We ran r²SCAN on Ba2Pt4CuGa3 (space group P-4m2) and found that its optical dielectric constant (real part, 633 nm) is -4.1 and its Im(ε) at 633 nm is 15. When SrSn6Bi2 (space group C2/m) is calculated with r2SCAN+rVV10, the optical dielectric constant (real part, 633 nm) is -11 and the Im(ε) at 633 nm is 31. We ran r²SCAN on HoPtGe2 (space group Immm, no. 71) and found that its optical dielectric constant (real part, 633 nm) is 6.5 and its Im(ε) at 633 nm is 20. We ran r2SCAN+rVV10 on Pt3IrTe8 (space group C2/m, no. 12) and found that its optical dielectric constant (real part, 633 nm) is 0.82 and its Im(ε) at 633 nm is 25. When Cu5Al2Si (space group I4/mmm) is calculated with r²SCAN, the optical dielectric constant (real part, 633 nm) is -20 and the Im(ε) at 633 nm is 19. We ran r²SCAN on Zr4Ru7P6 (space group Im-3m, no. 229) and found that its optical dielectric constant (real part, 633 nm) is 14 and its Im(ε) at 633 nm is 20. When Sc2ZrRh3Si3 (space group Amm2, no. 38) is calculated with r²SCAN, the optical dielectric constant (real part, 633 nm) is 5.1 and the Im(ε) at 633 nm is 16. We ran r²SCAN on Nb3VW4 (space group P4/mmm) and found that its optical dielectric constant (real part, 633 nm) is -3.5 and its Im(ε) at 633 nm is 22. We ran r²SCAN on Y2Ir2Ga (space group Immm, no. 71) and found that its optical dielectric constant (real part, 633 nm) is -0.38 and its Im(ε) at 633 nm is 11. We ran r²SCAN on SrCa2Zn4 (space group Immm) and found that its optical dielectric constant (real part, 633 nm) is -14 and its Im(ε) at 633 nm is 8.7. When BaIr2Ga9 (space group P6/mmm, no. 191) is calculated with r²SCAN, the optical dielectric constant (real part, 633 nm) is 8.6 and the Im(ε) at 633 nm is 41. We ran r²SCAN on Ag3Sc3SnSe8 (space group R-3m, no. 166) and found that its optical dielectric constant (real part, 633 nm) is 12 and its Im(ε) at 633 nm is 2.9. When Ba2Pt3AgGe4 (space group P-4m2) is calculated with r²SCAN, the optical dielectric constant (real part, 633 nm) is -9.1 and the Im(ε) at 633 nm is 14. When Zr2Ti3S2 (space group C2/m, no. 12) is calculated with r²SCAN, the optical dielectric constant (real part, 633 nm) is 0.37 and the Im(ε) at 633 nm is 24. When La4Pt3Ga16 (space group P4/mmm, no. 123) is calculated with r²SCAN, the optical dielectric constant (real part, 633 nm) is -2.1 and the Im(ε) at 633 nm is 30. When PdPt2Cu2 (space group Cmmm) is calculated with r²SCAN, the optical dielectric constant (real part, 633 nm) is -15 and the Im(ε) at 633 nm is 18.